We ran HSE06 on m-phase HfO2 (P21/c) containing lanthanum at 12.5% and tungsten at 6.25% of all cations (stress-free, Hf26La4W2O64 SQS supercell, one configuration) (remark: not checked against measurements; the monoclinic phase is strongly distorted) and found that its pseudocubic lattice parameter, shortest axis is 5.142 Å, its middle pseudocubic lattice parameter is 5.217 Å and its largest of the three pseudocubic cell lengths is 5.499 Å.
We ran LDA on monoclinic P21/c ZrO2 with 6.25% cation-site Sr doping and 3.12% of O sites vacant for charge compensation (in-plane lattice fixed to the polar phase's (001) plane at 0% biaxial strain, most stable orientation of this phase, one Zr30Sr2O62 special quasirandom structure) (remark: not checked against measurements) and found that its pseudocubic lattice parameter, shortest axis is 5.022 Å, its middle pseudocubic lattice parameter is 5.233 Å and its largest of the three pseudocubic cell lengths is 5.266 Å.
We ran r2SCAN+rVV10 on tetragonal (P42/nmc) HfO2 with Nb on 3.12% of the cation sites and N on 1.56% of the anion sites (stress-free, one quasi-random Hf31NbO63N cell) (remark: not checked against measurements) and found that its pseudocubic lattice parameter, shortest axis is 5.046 Å, its middle pseudocubic lattice parameter is 5.046 Å and its largest of the three pseudocubic cell lengths is 5.179 Å.
We ran r2SCAN+rVV10 on lanthanum-doped Hf0.5Zr0.5O2 in the polar Pca2_1 phase, La on 6.25% of cation sites with compensating V_O on 1.56% of O sites (in-plane lattice fixed to the polar phase's (001) plane at +2% biaxial strain, most stable orientation of this phase, one Hf15Zr15La2O63 special quasirandom structure) (remark: not checked against measurements) and found that its pseudocubic lattice parameter, shortest axis is 5.011 Å, its middle pseudocubic lattice parameter is 5.167 Å and its largest of the three pseudocubic cell lengths is 5.387 Å.